{"compound": "orthorhombic Nb2Mo3Si10(001) surface", "space_group": "No. 69", "system": "11.4 Å thin film", "method": "DFT-HSE06", "calculated band gap [eV]": 0.00}
{"compound": "SrPdGa4", "space_group": "Cmcm", "method": "DFT-HSE06", "volume [Å³/atom]": 19.8}